We ran MGGAC on Ga₈P₇As [Fmm2] and found that its calculated Eg is 2.2 eV.
We ran HSE06 on In₃Al₅As₃Sb₅ [R3m] (using the Ga₃Al₅As₃Sb₅ cell parameters) and found that its calculated Eg is 0.6 eV.
When Sn₃Pb₃STe₅ [Cm] is calculated with M05-2X (remark: doubtful), the calculated Eg is 2.1 eV.
We ran OFR2 on orthorhombic SrSnO₃ [Pnma] (+5.4% [001]/[010] shear strain) and found that its calculated Eg is 2.1 eV. Experiment gives unstrained SrSnO3 (orthorhombic, Pnma) an optical gap of 3.88 eV (powder, UV-Vis reflectance).